First-principles data

1. MoTaS2Se2 (R3m), Cl at the Se position (Cl_Se) (next to 3 Mo), 1 in 8: rev-vdW-DF2 N(E) within ~0.4 eV of EF 0.477 states/eV per atom
2. NiIr11 (P-6m2): DFT (PBE) N(E) within ~0.4 eV of EF 1.300 states/eV per atom
3. SnTiS3Se (P3m1): PBE+D3(BJ) cell parameter a 3.554 Å, unit cell dimension c 11.69 Å
4. AlGaInBSb4 (Cm): r2SCAN meta-GGA N(E) within ~0.2 eV of EF 0.059 states/eV per atom